Simulation summary

According to DFT-r2SCAN, Ga2Al3Sb5 (R3m) has a mean atomic volume of 29.2 Å^3/atom. At the MGGAC level, GaAl2N2Sb (Cm) shows a calculated electronic band gap of 0.00 eV. According to DFT-r2SCAN, Cd2Ag3 (Immm) has a near-Fermi-level density of states (DOS, window half-width ≈ 0.2 eV) of 0.252 states/eV per atom. At the HISS level, Nb10CoRh (C2/m) shows a calculated electronic band gap of 0.00 eV. At the r2SCANh level, RbIrTe2 (P-3m1) shows a calculated electronic band gap of 1.66 eV. According to DFT-r2SCAN, RuRh2Pt (I-4m2) (remark: without LO-TO splitting) has a highest Γ-point phonon frequency of 215 cm^-1. According to MACE-MPA-0+D3(BJ) (machine-learned potential), ordered Cd0.75Zn0.25S0.75Te0.25 (Pm) (-0.5% biaxial strain in the (010) plane) has a lowest q = 0 optical phonon frequency ν_opt (minus sign if imaginary) of 36.02 cm^-1. At the PET-MAD-S 1.6 (machine-learned potential) level, SrNa2SiS3Se (Cm) shows a bulk modulus of 29 GPa. At the r2SCAN+SOC level, B4NP2Sb (P3m1) shows a mean atomic volume of 11.9 Å^3/atom. At the LAK level, SrBiAsO6 (P312) shows a formation energy per atom of -1.73 eV per atom. According to evGW0@r2SCAN, Cs2RbScF6 (Fm-3m) (on the lattice of Cs2RbAlF6) has a calculated minimum direct energy gap of 11.21 eV. According to WC, InZn2Sn (Fm-3m) has a calculated electronic band gap of 0.00 eV.